Simulation summary

Calculations on the (010) face of ordered HgS$_{0.5}$Se$_{0.5}$ in Cm, monoclinic (10.6 Å thick layer) with DFT (PBE) (remark: doubtful: it includes the strain energy of another functional's geometry) yield a specific surface energy of 0.16 J/m².
Calculations on Li3AlGa2O6 in C2/m with revPBE yield a heat of formation of -2.05 eV per atom.
Calculations on WTeS in C2/m with PBE+D3(BJ) yield an average layer spacing d$_{avg}$ of 6.702 Å.
With DFT (PBEsol), we obtain for the (010) face of B$_2$FeNi in Amm2, orthorhombic (4.3 Å thick layer) a net magnetization of 0.35 Bohr magnetons per atom.